We ran r2SCAN+rVV10 on GeBPO5 (Pna2_1, #33) and found that its net magnetization is 0.0 μB per atom. When L10 InMg (spin-unpolarized) is calculated with r²SCAN, the crystallographic density D_x is 5.09 g cm⁻³, the cohesive energy is 2.19 eV/atom and the DOS(E_F) is 0.355 per eV per atom. When PtBa2O2 (I4/mmm, #139) is calculated with r²SCAN, the incompressibility is 79 GPa. We ran HSEsol on beta-Zn2BaP2 and found that its computed energy gap is 0.3 eV. We ran r²SCAN on Ni3V5Hf2 (Cmcm, #63) (remark: the magnetic order is undecided) and found that its highest magnetic moment on any atom is 1.23 μ_B, its saturation magnetic polarisation J_s is 0.10 T and its absolute value of the spin polarization at E_F is 15 %. We ran r2SCAN+U on VMnLi2O4F (Pnma, #62) and found that its incompressibility is 72 GPa. We ran r²SCAN on MnAs (Fm-3m, #225) and found that its G-modulus is 42 GPa and its elastic modulus (E) is 108 GPa. We ran r2SCAN+U on TiNi2SiO6 (Pna2_1, #33) and found that its net magnetization is 0.0 μB per atom. When SnBa2 (Fm-3m, #225) is calculated with r²SCAN, the volume per atom is 50 Å^3/atom. When MnCdGeO4 (Pnma, #62) is calculated with r2SCAN+U+rVV10, the crystallographic density D_x is 5.88 g cm⁻³. We ran r2SCAN+rVV10 on Mo3InYO8 (R-3m, #166) and found that its incompressibility is 61 GPa. When Cr3Ti3GeSiSb (P-6, #174) (double counting: fixed, bands: pbesol, kelvin: 600) is calculated with PBEsol+DMFT at 600 K with a fixed double counting, paramagnetic, the band gap of the paramagnetic state from DMFT is 0.0 eV, the DMFT mass renormalization is 2.76, the Sommerfeld coefficient γ per formula unit from DMFT is 102.7 mJ/(mol K²), the long-time local moment from DMFT is 1.72 μ_B and the DMFT instantaneous local magnetic moment is 2.63 μ_B. When NbInSn (P21/c) is calculated with r²SCAN, the crystallographic density D_x is 8.03 g cm⁻³, the energy relative to competing phases is 50 meV/atom, the cohesive energy is 4.11 eV/atom and the DOS(E_F) is 0.29 per eV per atom. When TiSe3 (P21/m) is calculated with r2SCAN+rVV10, the volume per atom is 22 Å^3/atom. We ran HSE on TlRbI4 (Pnna, #52) and found that its net magnetization is 0.0 μB per atom. When K7P3 (P6_3/mmc, #194) is calculated with HSE, the computed lowest direct bandgap is 0.55 eV. When CoGaTaS5 (P21/m) is calculated with r2SCAN+rVV10, the volume per atom is 19 Å^3/atom. When MnTiGe (20-21) (P-62m, #189) (spin-unpolarized) is calculated with GGA-PBEsol, the work function is 4.3 eV. When Mn3Co2Ge5 (P-3m1) is calculated with r²SCAN, the crystallographic density D_x is 7.19 g cm⁻³, the energy relative to competing phases is 79 meV/atom, the cohesive energy is 3.95 eV/atom and the DOS(E_F) is 0.36 per eV per atom. When FeTiTe (F-43m) is calculated with the RPA on formation and cohesion (on r2SCAN's orbitals), the atomisation energy per atom within the random phase approximation (RPA) is 4.19 eV/atom. When CuMgOF2 (P2/m) is calculated with r²SCAN, the crystallographic density D_x is 4.42 g cm⁻³, the energy relative to competing phases is 59 meV/atom and the cohesive energy is 4.59 eV/atom. We ran r2SCAN+U on Fe2Zn5O8 (R3m, #160) and found that its computed energy gap is 1.7 eV. We ran r2SCAN+rVV10 on Ir2BiO7 (Pbcn, #60) and found that its ΔE_f is -0.8 eV/atom. We ran r²SCAN on Sc2InN3 (I4/mmm) and found that its volume per atom is 12 Å^3/atom. When Rh2GeS5 (P-6m2) is calculated with r2SCAN+rVV10, the net magnetization is 0.0 μB per atom. We ran r2SCAN+rVV10 on TaCuF8 (P2_1, #4) and found that its volume per atom is 13 Å^3/atom. When WNa4Se4S (P2_1, #4) is calculated with r²SCAN, the computed lowest direct bandgap is 1.42 eV. We ran r²SCAN on Ga2Mg2O3 (P-3m1, #164) and found that its net magnetization is 0.0 μB per atom. When AuAgTe (I4_122, #98) is calculated with HSE, the computed energy gap is 0.8 eV. We ran PBEsol+DMFT at 600 K with a fixed double counting on Ti2CoPd5 (I4/mmm) (double counting: fixed, bands: pbesol, kelvin: 600) and found that its magnetic-ion PDOS normalized to the total DOS at the poorer DMFT gap edge (0 when the gap is absent or determined by a wide band) is 0.00 %. When Mn2Ga2Al2Te7Se (Pm) is calculated with r2SCAN+rVV10, the net magnetization is 0.0 μB per atom. When ScHf3N5 (Cm) is calculated with r²SCAN, the ΔE_f is -1.9 eV/atom.